cubic LiScPdGe (P4̄3m) by PET-OMat-S (machine-learned potential) => transverse speed of sound in a polycrystal 2.356 km/s, elastic Debye temperature 308.3 K
Ga2PN (Pmc21) by DFT-r2SCAN => transverse speed of sound in a polycrystal 3.877 km/s, elastic Debye temperature 515.3 K
rhombohedral RuGaCl₆ (R3̄) by DFT-PBEsol => transverse speed of sound in a polycrystal 2.689 km/s, elastic Debye temperature 325.7 K
trigonal In₂Al₄As₅P (P3m1) by DFT-r2SCAN => transverse speed of sound in a polycrystal 3.018 km/s, elastic Debye temperature 345.7 K
orthorhombic Mg₄SeSTe₂ (Aem2) by optPBE-vdW => transverse speed of sound in a polycrystal 2.171 km/s, elastic Debye temperature 235.2 K
NpOs2 (Fd-3m) by DFT-PBEsol => transverse speed of sound in a polycrystal 1.543 km/s, elastic Debye temperature 201.9 K
tetragonal WMnFeGa (P4₂22) by MACE-MPA-0 (machine-learned potential) => transverse speed of sound in a polycrystal 2.560 km/s, elastic Debye temperature 361.7 K
orthorhombic PbSnS₃ (Cmcm) by DFT-PBEsol => transverse speed of sound in a polycrystal 2.033 km/s, elastic Debye temperature 238.3 K
trigonal CsMnVF₆ (P3̄1c) by SevenNet-0 (machine-learned potential) => transverse speed of sound in a polycrystal 1.638 km/s, elastic Debye temperature 201.8 K
monoclinic Sr₂ZrIrO₆ (C2/m) by DFT-r2SCAN => transverse speed of sound in a polycrystal 2.684 km/s, elastic Debye temperature 382.6 K
tetragonal Co₇Ga (I4/mmm) by DFT-PBEsol => transverse speed of sound in a polycrystal 3.122 km/s, elastic Debye temperature 473.1 K
orthorhombic Ga₂AlN₂P (Imm2) by DFT-r2SCAN => transverse speed of sound in a polycrystal 4.350 km/s, elastic Debye temperature 600.4 K